Simulation summary

We ran rev-vdW-DF2 on CH2CHCCH(ads) on Mo(111) and found that its change in zero-point vibrational energy (ZPVE) upon adsorption is -0.04 eV, its q_Bader(ads) is -1.71 e, its ΔΦ upon adsorption (1 adsorbate per 1.2 nm²) is -0.20 eV and its top harmonic vibrational frequency of the adsorbed species is 3004 1/cm.